DFT results

CaCdI4 (C2/m, #12) / rVV10 (remark: without LO-TO splitting) / ω_max(Γ) 197 1/cm
NbCoB2 (Pnma, #62), (0 1 0) surface, 7.9 Å film / rMS-RPBEl / work function φ 4.26 eV
Sc8As3PSe4 (R-3m, #166) / SevenNet-0 (machine-learned potential) / average volume per atom 20.6 Å^3/atom
B-type lutetium(III) oxide, (1 0 0) surface, 11.2 Å film / r2SCAN / surface energy per unit area 1.39 J/m²
FeAl6Si2 (P-62m, #189), (10-10) surface, 17.3 Å film / MACE-MPA-0 (machine-learned potential) / surface energy per unit area 0.90 J/m²
In2Sn (C2/m, #12) / r2SCAN / D(E) averaged from about 0.2 eV below to about 0.2 eV above EF 0.444 states/eV per atom
RbICl (P-1, #2), (1 0 0) surface, 18.3 Å film / r2SCAN / CBM depth below vacuum 3.39 eV
Mg8Sn2Se5STe4 (Pm) / HSE03 (remark: doubtful: it includes the strain energy of another functional's geometry) / ΔH_mix relative to Mg4SnS3Te2 (R3m) and Mg4SnSe3Te2 (R3m) 1.024 meV/atom
HgSbAs (P3m1, #156), (11-20) surface, 9.9 Å film / r2SCAN+SOC / E_vac − E_VBM 4.59 eV
V6PtIn (Pm-3, #200), Pd-on-Pt substitution (Pd(Pt)), 1 in 4 / HSE06 / substitutional energy 1.54 eV
Ir3PtGa4 (P4/mmm, #123) / vdW-DF3-opt2 / calculated E_gap 0.00 eV
KLi2LuSb2 (P-3m1, #164) / PET-OMAD-S (machine-learned potential) (remark: without LO-TO splitting) / ω_max(Γ) 388 1/cm
3R-silver indium oxide, Y-on-In substitution (YIn), 1 in 7 / HSE06 (remark: doubtful: it includes the strain energy of another functional's geometry) / substitutional energy -5.00 eV
Zr12Si4O31F (Cm, #8) / PBEsol (remark: doubtful: the moment doesn't fit the electron count, so bands are partly filled on this k-mesh) / max. atomic spin moment ms 0.148 μ_B
Ca2Mg5Y (I4/mmm) / PBEsol / enthalpy of formation -0.07 eV/atom
MgZn5S5Se (Cm, #8) / r2SCAN+D3(BJ) / calculated largest gap near EF 2.520 eV / calculated energy separation between the highest filled and lowest empty states 2.520 eV